crystal	space group	theory	result
cubic Cl6 Cr1 In1 Rb2	Fm-3m, No. 225	r²SCAN+U	calculated band gap 1.03 eV
Ta2Co5BeB2	P4/mbm	GGA-PBE	cell volume per atom 10.5 Å3/atom
monoclinic Be1 Li1 N1	P2_1/c, No. 14	r²SCAN	crystallographic density Dx 2.10 g/cc; energy above the lowest-energy combination of other phases 46 meV atom⁻¹; cohesive energy (E_coh) 4.34 eV/atom
MgPd	P4/mmm	r²SCAN	crystallographic density Dx 6.93 g/cc; cohesive energy (E_coh) 3.62 eV/atom; D(EF) 0.33 per eV per atom